Calculated properties

Within DFT (LDA), ordered Cd0.5Zn0.5Te in Pna2_1 (remark: doubtful: it includes the strain energy of another functional's geometry) is found to have a formation energy of -0.25 eV per atom.

Ni4V2Ge5 in Ibam (uniaxial strain ∥ [100]: +1%) was studied in DFT (r2SCAN), where its lattice constant a equals 7.051 Å, its lattice constant b equals 16.94 Å, its lattice constant c equals 5.036 Å, its density equals 7.725 g/cm³, its mean distance to the nearest neighbour equals 2.398 Å and its shortest distance from Ge to its first shell of neighbours equals 2.334 Å.

Within DFT (r2SCAN), Y2Ni3SnGe4 in P-4m2 is found to have a formation energy of -0.56 eV per atom.

CaSi2 in P4_2/mnm was studied in DFT (r2SCAN), where its density of states within about 0.2 eV of the Fermi level equals 0.256 states/eV per atom.

Cr3Mo3Si2 in R-3 (at a pressure of 7.5 GPa) was studied in SevenNet-0 (machine-learned potential), where its volume equals 12.9 Å³ per atom.

Within vdW-DF-cx, WMo2Se2Te4 in P3m1 is found to have a formation energy of -0.30 eV per atom.

Within DFT-PBEsol, Sr2Au4AgSn3 in P-4m2 is found to have a volume of 24.0 Å³ per atom.

Within hybrid DFT (HSE06), ordered VTa0.5Nb0.5O4 in Cmm2 (in the ferromagnetic phase) is found to have a magnetic moment of 0.33 μB per atom.

Within PBEsol+SOC, layered perovskite Sr2VO4 (-1.5% biaxial strain parallel to (100)) is found to have a density of states within about 0.2 eV of the Fermi level of 0.335 states/eV per atom, a largest spin moment on one atom of 0.755 μB and a largest orbital moment on one atom, in size of 0.023 μB.

Mg2Ga2O2Se3 in P-3m1 was studied in SevenNet-l3i5+D3(BJ) (machine-learned potential), where its shear modulus (Hill average) equals 15.02 GPa, its Young's modulus (Hill average) equals 39.78 GPa, its elastic constant C11 equals 97.18 GPa, its elastic constant C12 equals 44.72 GPa, its elastic constant C13 equals 15.92 GPa and its elastic constant C33 equals 39.67 GPa.

PbCdSn2TeSe3 in Pmm2 was studied in DFT-PBEsol, where its volume equals 27.0 Å³ per atom.

Within DFT (r2SCAN), Ir7Pt in Fmm2 is found to have a density of states within about 0.2 eV of the Fermi level of 1.240 states/eV per atom.